crystal & space group & case & theory & remark & result \\
\hline
byströmite (magnesium antimonate) & - & calculated at 300 K & r2SCAN meta-GGA & - & lattice thermal conductivity κL 29 W/mK; monoisotopic lattice thermal conductivity 30 W/mK; κL at 100 nm grain size 14 W/mK; lattice contribution to the thermal diffusivity 11 mm²/s; volumetric specific heat at constant volume 2.63 MJ/(m³ K); heat-capacity-weighted phonon–phonon linewidth in per cent of frequency 0.71 \\
Pr₂ZrS₅ & Pnma & calculated at 300 K & r2SCAN meta-GGA & - & a-axis lattice thermal conductivity 2.1 W/mK; b-axis lattice thermal conductivity 3.3 W/mK; c-axis lattice thermal conductivity 2.8 W/mK \\
Sr₂GdO₄ & Pbam & calculated at 600 K & r2SCAN meta-GGA & - & lattice thermal conductivity κL 2.7 W/mK; monoisotopic lattice thermal conductivity 2.7 W/mK; κL at 100 nm grain size 2.2 W/mK; lattice contribution to the thermal diffusivity 1.1 mm²/s; volumetric specific heat at constant volume 2.49 MJ/(m³ K); heat-capacity-weighted phonon–phonon linewidth in per cent of frequency 5.0 \\
SrZnAs₂O₇ & P2₁/c & calculated at 300 K & r2SCAN meta-GGA & - & a-axis lattice thermal conductivity 2.4 W/mK; b-axis lattice thermal conductivity 2.2 W/mK; c-axis lattice thermal conductivity 2.1 W/mK \\
SrCaF₂ & R3̄m & calculated at 300 K & r2SCAN meta-GGA & metallic, and in good metals electrons carry most of the heat; the lattice part leaves out scattering by electrons, so may be too high & lattice thermal conductivity κL 4.5 W/mK; monoisotopic lattice thermal conductivity 4.5 W/mK; κL at 100 nm grain size 3.0 W/mK; lattice contribution to the thermal diffusivity 2.7 mm²/s; volumetric specific heat at constant volume 1.67 MJ/(m³ K); heat-capacity-weighted phonon–phonon linewidth in per cent of frequency 2.1 \\
MgAl₂Se₄ & I4̄2m & calculated at 600 K & r2SCAN+rVV10 & - & a-axis lattice thermal conductivity 7.0 W/mK; b-axis lattice thermal conductivity 7.0 W/mK; c-axis lattice thermal conductivity 3.3 W/mK \\
rhombohedral LaAlO3 & R-3c & at 600 K & r2SCAN meta-GGA & - & lattice thermal conductivity κL 5.4 W/mK; monoisotopic lattice thermal conductivity 5.4 W/mK; κL at 100 nm grain size 5.1 W/mK; lattice contribution to the thermal diffusivity 1.6 mm²/s; volumetric specific heat at constant volume 3.50 MJ/(m³ K); heat-capacity-weighted phonon–phonon linewidth in per cent of frequency 4.6 \\
MgP2 & Pna21 & at 300 K & r2SCAN meta-GGA & - & a-axis lattice thermal conductivity 11 W/mK; b-axis lattice thermal conductivity 12 W/mK; c-axis lattice thermal conductivity 15 W/mK \\